{"compound": "two-atom system of uncharged Ca and Cs in free space", "system": "lowest-energy state found, classical scattering from the repulsive branch, as a function of c.m. collision energy", "method": "scalar-relativistic LDA", "remark": "not checked against measurements", "diffusion cross-section Q⁽¹⁾ at E = 100 eV [Å²]": 5.15, "diffusion cross-section Q⁽¹⁾ at E = 300 eV [Å²]": 3.00, "diffusion cross-section Q⁽¹⁾ at E = 1000 eV [Å²]": 1.48, "diffusion cross-section Q⁽¹⁾ at E = 3000 eV [Å²]": 0.734}
{"compound": "two-atom system of uncharged C and Cr in free space", "system": "lowest-energy state found, classical scattering from the repulsive branch, as a function of c.m. collision energy", "method": "scalar-relativistic CCSD(T)", "remark": "not checked against measurements", "diffusion cross-section Q⁽¹⁾ at E = 100 eV [Å²]": 1.84, "diffusion cross-section Q⁽¹⁾ at E = 300 eV [Å²]": 1.08, "diffusion cross-section Q⁽¹⁾ at E = 1000 eV [Å²]": 0.483, "diffusion cross-section Q⁽¹⁾ at E = 3000 eV [Å²]": 0.194}
{"compound": "two-atom system of uncharged Y and Sb in free space", "system": "lowest-energy state found, classical scattering from the repulsive branch, as a function of c.m. collision energy", "method": "scalar-relativistic CCSD(T)", "remark": "not checked against measurements; less sure, as one determinant describes the pair poorly", "diffusion cross-section Q⁽¹⁾ at E = 100 eV [Å²]": 5.57, "diffusion cross-section Q⁽¹⁾ at E = 300 eV [Å²]": 3.41, "diffusion cross-section Q⁽¹⁾ at E = 1000 eV [Å²]": 1.87, "diffusion cross-section Q⁽¹⁾ at E = 3000 eV [Å²]": 0.994}
{"compound": "two-atom system of uncharged Be and Ni in free space", "system": "lowest-energy state found, classical scattering from the repulsive branch, as a function of c.m. collision energy", "method": "scalar-relativistic CCSD(T)", "remark": "not checked against measurements", "diffusion cross-section Q⁽¹⁾ at E = 100 eV [Å²]": 1.62, "diffusion cross-section Q⁽¹⁾ at E = 300 eV [Å²]": 0.889, "diffusion cross-section Q⁽¹⁾ at E = 1000 eV [Å²]": 0.375, "diffusion cross-section Q⁽¹⁾ at E = 3000 eV [Å²]": 0.150}
{"compound": "two-atom system of uncharged Y and Tc in free space", "system": "lowest-energy state found, classical scattering from the repulsive branch, as a function of c.m. collision energy", "method": "scalar-relativistic ωB97M-V", "remark": "not checked against measurements", "diffusion cross-section Q⁽¹⁾ at E = 100 eV [Å²]": 4.49, "diffusion cross-section Q⁽¹⁾ at E = 300 eV [Å²]": 3.00, "diffusion cross-section Q⁽¹⁾ at E = 1000 eV [Å²]": 1.71, "diffusion cross-section Q⁽¹⁾ at E = 3000 eV [Å²]": 0.890}
{"compound": "an isolated pair of neutral N and Sn atoms", "system": "lowest electronic state found, classical scattering by the repulsive part of the potential, by centre-of-mass energy", "method": "scalar-relativistic r²SCAN", "remark": "not checked against measurements", "diffusion cross-section Q⁽¹⁾ at E = 100 eV [Å²]": 2.93, "diffusion cross-section Q⁽¹⁾ at E = 300 eV [Å²]": 1.69, "diffusion cross-section Q⁽¹⁾ at E = 1000 eV [Å²]": 0.829, "diffusion cross-section Q⁽¹⁾ at E = 3000 eV [Å²]": 0.369}
{"compound": "two-atom system of uncharged O and Cr in free space", "system": "lowest-energy state found, classical scattering from the repulsive branch, as a function of c.m. collision energy", "method": "scalar-relativistic r²SCAN", "remark": "not checked against measurements", "diffusion cross-section Q⁽¹⁾ at E = 100 eV [Å²]": 1.96, "diffusion cross-section Q⁽¹⁾ at E = 300 eV [Å²]": 1.17, "diffusion cross-section Q⁽¹⁾ at E = 1000 eV [Å²]": 0.579, "diffusion cross-section Q⁽¹⁾ at E = 3000 eV [Å²]": 0.242}
{"compound": "two-atom system of uncharged S and Cs in free space", "system": "lowest-energy state found, classical scattering from the repulsive branch, as a function of c.m. collision energy", "method": "scalar-relativistic CCSD(T)", "remark": "not checked against measurements", "diffusion cross-section Q⁽¹⁾ at E = 100 eV [Å²]": 4.83, "diffusion cross-section Q⁽¹⁾ at E = 300 eV [Å²]": 2.85, "diffusion cross-section Q⁽¹⁾ at E = 1000 eV [Å²]": 1.39}
{"compound": "isolated neutral Te–Te atom pair", "system": "lowest-energy state found, classical scattering from the repulsive branch, as a function of c.m. collision energy", "method": "scalar-relativistic ωB97M-V", "remark": "not checked against measurements", "diffusion cross-section Q⁽¹⁾ at E = 100 eV [Å²]": 5.95, "diffusion cross-section Q⁽¹⁾ at E = 300 eV [Å²]": 3.79, "diffusion cross-section Q⁽¹⁾ at E = 1000 eV [Å²]": 2.15, "diffusion cross-section Q⁽¹⁾ at E = 3000 eV [Å²]": 1.14}
{"compound": "two-atom system of uncharged K and Tc in free space", "system": "lowest-energy state found, classical scattering from the repulsive branch, as a function of c.m. collision energy", "method": "scalar-relativistic LDA", "remark": "not checked against measurements", "diffusion cross-section Q⁽¹⁾ at E = 100 eV [Å²]": 3.89, "diffusion cross-section Q⁽¹⁾ at E = 300 eV [Å²]": 2.40, "diffusion cross-section Q⁽¹⁾ at E = 1000 eV [Å²]": 1.28, "diffusion cross-section Q⁽¹⁾ at E = 3000 eV [Å²]": 0.628}
{"compound": "two-atom system of uncharged Cr and Hf in free space", "system": "lowest-energy state found, classical scattering from the repulsive branch, as a function of c.m. collision energy", "method": "scalar-relativistic LDA", "remark": "not checked against measurements", "diffusion cross-section Q⁽¹⁾ at E = 100 eV [Å²]": 3.76, "diffusion cross-section Q⁽¹⁾ at E = 300 eV [Å²]": 2.50, "diffusion cross-section Q⁽¹⁾ at E = 1000 eV [Å²]": 1.47, "diffusion cross-section Q⁽¹⁾ at E = 3000 eV [Å²]": 0.805}
{"compound": "two-atom system of uncharged As and Rh in free space", "system": "lowest-energy state found, classical scattering from the repulsive branch, as a function of c.m. collision energy", "method": "scalar-relativistic ωB97M-V", "remark": "not checked against measurements", "diffusion cross-section Q⁽¹⁾ at E = 100 eV [Å²]": 4.37, "diffusion cross-section Q⁽¹⁾ at E = 300 eV [Å²]": 2.85, "diffusion cross-section Q⁽¹⁾ at E = 1000 eV [Å²]": 1.55, "diffusion cross-section Q⁽¹⁾ at E = 3000 eV [Å²]": 0.824}
{"compound": "two-atom system of uncharged Ar and Ge in free space", "system": "lowest-energy state found, classical scattering from the repulsive branch, as a function of c.m. collision energy", "method": "scalar-relativistic Hartree-Fock", "remark": "not checked against measurements", "diffusion cross-section Q⁽¹⁾ at E = 100 eV [Å²]": 3.81, "diffusion cross-section Q⁽¹⁾ at E = 300 eV [Å²]": 2.14, "diffusion cross-section Q⁽¹⁾ at E = 1000 eV [Å²]": 1.06, "diffusion cross-section Q⁽¹⁾ at E = 3000 eV [Å²]": 0.514}
{"compound": "two-atom system of uncharged Cu and Cs in free space", "system": "lowest-energy state found, classical scattering from the repulsive branch, as a function of c.m. collision energy", "method": "scalar-relativistic LDA", "remark": "not checked against measurements", "diffusion cross-section Q⁽¹⁾ at E = 100 eV [Å²]": 4.36, "diffusion cross-section Q⁽¹⁾ at E = 300 eV [Å²]": 2.80, "diffusion cross-section Q⁽¹⁾ at E = 1000 eV [Å²]": 1.59, "diffusion cross-section Q⁽¹⁾ at E = 3000 eV [Å²]": 0.841}
{"compound": "two-atom system of uncharged Rh and Hg in free space", "system": "lowest-energy state found, classical scattering from the repulsive branch, as a function of c.m. collision energy", "method": "scalar-relativistic MP2", "remark": "not checked against measurements", "diffusion cross-section Q⁽¹⁾ at E = 100 eV [Å²]": 5.54}
{"compound": "two-atom system of uncharged Na and Y in free space", "system": "lowest-energy state found, classical scattering from the repulsive branch, as a function of c.m. collision energy", "method": "scalar-relativistic LDA", "remark": "not checked against measurements", "diffusion cross-section Q⁽¹⁾ at E = 100 eV [Å²]": 3.41, "diffusion cross-section Q⁽¹⁾ at E = 300 eV [Å²]": 1.88, "diffusion cross-section Q⁽¹⁾ at E = 1000 eV [Å²]": 0.937, "diffusion cross-section Q⁽¹⁾ at E = 3000 eV [Å²]": 0.427}
{"compound": "an isolated pair of neutral Mg and Zn atoms", "system": "lowest electronic state found, classical scattering by the repulsive part of the potential, by centre-of-mass energy", "method": "scalar-relativistic LDA", "remark": "not checked against measurements", "diffusion cross-section Q⁽¹⁾ at E = 100 eV [Å²]": 2.87, "diffusion cross-section Q⁽¹⁾ at E = 300 eV [Å²]": 1.70, "diffusion cross-section Q⁽¹⁾ at E = 1000 eV [Å²]": 0.818, "diffusion cross-section Q⁽¹⁾ at E = 3000 eV [Å²]": 0.375}
{"compound": "an isolated pair of neutral Ge and In atoms", "system": "lowest electronic state found, classical scattering by the repulsive part of the potential, by centre-of-mass energy", "method": "scalar-relativistic PBE0", "remark": "not checked against measurements", "diffusion cross-section Q⁽¹⁾ at E = 100 eV [Å²]": 4.50, "diffusion cross-section Q⁽¹⁾ at E = 300 eV [Å²]": 2.91, "diffusion cross-section Q⁽¹⁾ at E = 1000 eV [Å²]": 1.61}
{"compound": "an isolated pair of neutral As and Zr atoms", "system": "lowest electronic state found, classical scattering by the repulsive part of the potential, by centre-of-mass energy", "method": "scalar-relativistic r²SCAN", "remark": "not checked against measurements", "diffusion cross-section Q⁽¹⁾ at E = 100 eV [Å²]": 4.52, "diffusion cross-section Q⁽¹⁾ at E = 300 eV [Å²]": 2.78, "diffusion cross-section Q⁽¹⁾ at E = 1000 eV [Å²]": 1.48, "diffusion cross-section Q⁽¹⁾ at E = 3000 eV [Å²]": 0.789}
{"compound": "an isolated pair of neutral Br and Sb atoms", "system": "lowest electronic state found, classical scattering by the repulsive part of the potential, by centre-of-mass energy", "method": "scalar-relativistic ωB97M-V", "remark": "not checked against measurements", "diffusion cross-section Q⁽¹⁾ at E = 100 eV [Å²]": 5.12, "diffusion cross-section Q⁽¹⁾ at E = 300 eV [Å²]": 3.19, "diffusion cross-section Q⁽¹⁾ at E = 1000 eV [Å²]": 1.77, "diffusion cross-section Q⁽¹⁾ at E = 3000 eV [Å²]": 0.924}
{"compound": "two-atom system of uncharged O and Co in free space", "system": "lowest-energy state found, classical scattering from the repulsive branch, as a function of c.m. collision energy", "method": "scalar-relativistic CCSD(T)", "remark": "not checked against measurements", "diffusion cross-section Q⁽¹⁾ at E = 100 eV [Å²]": 1.98, "diffusion cross-section Q⁽¹⁾ at E = 300 eV [Å²]": 1.16, "diffusion cross-section Q⁽¹⁾ at E = 1000 eV [Å²]": 0.588, "diffusion cross-section Q⁽¹⁾ at E = 3000 eV [Å²]": 0.258}
{"compound": "two-atom system of uncharged Ga and Sn in free space", "system": "lowest-energy state found, classical scattering from the repulsive branch, as a function of c.m. collision energy", "method": "scalar-relativistic MP2", "remark": "not checked against measurements", "diffusion cross-section Q⁽¹⁾ at E = 100 eV [Å²]": 4.45, "diffusion cross-section Q⁽¹⁾ at E = 300 eV [Å²]": 2.89}
{"compound": "two-atom system of uncharged Mn and Kr in free space", "system": "lowest-energy state found, classical scattering from the repulsive branch, as a function of c.m. collision energy", "method": "scalar-relativistic LDA", "remark": "not checked against measurements", "diffusion cross-section Q⁽¹⁾ at E = 100 eV [Å²]": 3.88, "diffusion cross-section Q⁽¹⁾ at E = 300 eV [Å²]": 2.39, "diffusion cross-section Q⁽¹⁾ at E = 1000 eV [Å²]": 1.28, "diffusion cross-section Q⁽¹⁾ at E = 3000 eV [Å²]": 0.636}
{"compound": "two-atom system of uncharged Pd and Ir in free space", "system": "lowest-energy state found, classical scattering from the repulsive branch, as a function of c.m. collision energy", "method": "scalar-relativistic CCSD(T)", "remark": "not checked against measurements", "diffusion cross-section Q⁽¹⁾ at E = 100 eV [Å²]": 5.09}
{"compound": "two-atom system of uncharged Ar and Bi in free space", "system": "lowest-energy state found, classical scattering from the repulsive branch, as a function of c.m. collision energy", "method": "scalar-relativistic Hartree-Fock", "remark": "not checked against measurements", "diffusion cross-section Q⁽¹⁾ at E = 100 eV [Å²]": 5.18, "diffusion cross-section Q⁽¹⁾ at E = 300 eV [Å²]": 3.07, "diffusion cross-section Q⁽¹⁾ at E = 1000 eV [Å²]": 1.60, "diffusion cross-section Q⁽¹⁾ at E = 3000 eV [Å²]": 0.813}
{"compound": "an isolated pair of neutral Ne and La atoms", "system": "lowest electronic state found, classical scattering by the repulsive part of the potential, by centre-of-mass energy", "method": "scalar-relativistic PBE0", "remark": "not checked against measurements", "diffusion cross-section Q⁽¹⁾ at E = 100 eV [Å²]": 3.49, "diffusion cross-section Q⁽¹⁾ at E = 300 eV [Å²]": 2.09, "diffusion cross-section Q⁽¹⁾ at E = 1000 eV [Å²]": 1.06, "diffusion cross-section Q⁽¹⁾ at E = 3000 eV [Å²]": 0.497}
{"compound": "two-atom system of uncharged H and Pb in free space", "system": "lowest-energy state found, classical scattering from the repulsive branch, as a function of c.m. collision energy", "method": "scalar-relativistic ωB97M-V", "remark": "not checked against measurements", "diffusion cross-section Q⁽¹⁾ at E = 100 eV [Å²]": 1.30, "diffusion cross-section Q⁽¹⁾ at E = 300 eV [Å²]": 0.634, "diffusion cross-section Q⁽¹⁾ at E = 1000 eV [Å²]": 0.246, "diffusion cross-section Q⁽¹⁾ at E = 3000 eV [Å²]": 0.0897}
{"compound": "two-atom system of uncharged Tc and I in free space", "system": "lowest-energy state found, classical scattering from the repulsive branch, as a function of c.m. collision energy", "method": "scalar-relativistic MP2", "remark": "not checked against measurements", "diffusion cross-section Q⁽¹⁾ at E = 100 eV [Å²]": 5.51, "diffusion cross-section Q⁽¹⁾ at E = 300 eV [Å²]": 3.54, "diffusion cross-section Q⁽¹⁾ at E = 1000 eV [Å²]": 1.95, "diffusion cross-section Q⁽¹⁾ at E = 3000 eV [Å²]": 1.06}
{"compound": "two-atom system of uncharged Hf and Os in free space", "system": "lowest-energy state found, classical scattering from the repulsive branch, as a function of c.m. collision energy", "method": "scalar-relativistic r²SCAN", "remark": "not checked against measurements", "diffusion cross-section Q⁽¹⁾ at E = 100 eV [Å²]": 4.93, "diffusion cross-section Q⁽¹⁾ at E = 300 eV [Å²]": 3.43, "diffusion cross-section Q⁽¹⁾ at E = 1000 eV [Å²]": 2.11, "diffusion cross-section Q⁽¹⁾ at E = 3000 eV [Å²]": 1.26}
{"compound": "two-atom system of uncharged He and Hg in free space", "system": "lowest-energy state found, classical scattering from the repulsive branch, as a function of c.m. collision energy", "method": "scalar-relativistic LDA", "remark": "not checked against measurements", "diffusion cross-section Q⁽¹⁾ at E = 100 eV [Å²]": 1.84, "diffusion cross-section Q⁽¹⁾ at E = 300 eV [Å²]": 0.957, "diffusion cross-section Q⁽¹⁾ at E = 1000 eV [Å²]": 0.415, "diffusion cross-section Q⁽¹⁾ at E = 3000 eV [Å²]": 0.166}
{"compound": "an isolated pair of neutral Si and P atoms", "system": "lowest electronic state found, classical scattering by the repulsive part of the potential, by centre-of-mass energy", "method": "scalar-relativistic LDA", "remark": "not checked against measurements", "diffusion cross-section Q⁽¹⁾ at E = 100 eV [Å²]": 2.84, "diffusion cross-section Q⁽¹⁾ at E = 300 eV [Å²]": 1.51, "diffusion cross-section Q⁽¹⁾ at E = 1000 eV [Å²]": 0.698, "diffusion cross-section Q⁽¹⁾ at E = 3000 eV [Å²]": 0.281}
{"compound": "two-atom system of uncharged Ag and Te in free space", "system": "lowest-energy state found, classical scattering from the repulsive branch, as a function of c.m. collision energy", "method": "scalar-relativistic CCSD(T)", "remark": "not checked against measurements", "diffusion cross-section Q⁽¹⁾ at E = 100 eV [Å²]": 5.38, "diffusion cross-section Q⁽¹⁾ at E = 300 eV [Å²]": 3.56}